Simulation summary

Ba₂TaSnO₆ (space group P4/mmm), In-for-Sn substitution, 1 in every 4 substituted by DFT (LDA) (remark: doubtful: it includes the strain energy of another functional's geometry) => substitution energy -1.07 eV